Calculations on a (0001) slab of Fe6Co (No. 166) (11.3-Å-thick slab) with PET-OMat-S (machine-learned potential) yield a surface energy γ of 2.7 J m-2.
Calculations on a (110) slab of Ca5Ga (No. 123) (10.6-Å-thick slab) with vdW-DF3-opt2 yield a density of states within about 0.2 eV of the Fermi energy of 1.060 states/eV per atom.
With SCAN, we obtain for an isolated sheet of Tl2ReBr6 (No. 12) (number of layers: 2) (remark: not the ground state) an ionization potential of 6.1 eV.
Calculations on a Zn atom occupying an In lattice site in Rh2PtIn (No. 123) (1 in every 8 substituted) with LDA (VWN) yield a density of states within about 0.4 eV of the Fermi energy of 0.962 states/eV per atom.
With HSE06, we obtain for a Zr atom occupying a Hf lattice site in Hf2Cr3Si (No. 194) (1 in every 12 substituted) a density of states within about 0.4 eV of the Fermi energy of 0.661 states/eV per atom.
Calculations on a (010) slab of PdAuAg4 (No. 12) (6.1-Å-thick slab) with LDA yield a workfunction of 4.8 eV.
With HISS, we obtain for the (110) surface of SrSn2Se3 (Pmc21) (11.3 Å film) a calculated VBM–CBM gap of 1.4 eV.
With vdW-DF, we obtain for a (110) slab of Sc2PtSn (No. 123) (4.6-Å-thick slab) a workfunction of 3.4 eV.
Calculations on a Mg atom occupying a Ca lattice site in CaIrAl4Si2 (No. 123) (1 in every 4 substituted) with HSE06 yield a ΔE_sub of 2.0 eV.
With GGA-PBEsol, we obtain for a neutral Zr vacancy (next to 4 Co and 3 Si) in Zr2CoSi (No. 26) (vs. pure elements, 32 atoms/cell) a defect formation energy of 4.2 eV.
Calculations on a (11-20) slab of LiSn3BiTe5 (No. 160) (6.6-Å-thick slab) with HSE06 yield an E_vac − E_CBM of 4.2 eV.
Calculations on the (100) surface of LaCu2GaSn (P4/nmm) (4.4 Å film) with HSE06 (remark: doubtful: the cells may differ in a second way, such as a distortion that only some of them made, so their differences needn't come from the stated change) yield a workfunction of 4.1 eV.
With HSE06, we obtain for a neutral Ni vacancy (site 3 of 3) in Y4Ni3Bi8 (No. 115) (vs. pure elements, 30 atoms/cell) (remark: doubtful: it includes the strain energy of another functional's geometry) a defect formation energy of 0.7 eV.
Calculations on ScTaO4 (No. 65) with B1WC yield a calculated VBM–CBM gap of 4.0 eV.
With MS1, we obtain for a film with its surfaces parallel to the (100) planes of Ti2RuSi2 (thickness: approx. 9 Å, indexing: ordered cell, substitution: Hf for outermost Ti) a workfunction of 4.0 eV.
With optB88-vdW, we obtain for CaBiSbO4 (No. 12) an orientationally averaged effective hole mass (harmonic average) of 2.390 m₀.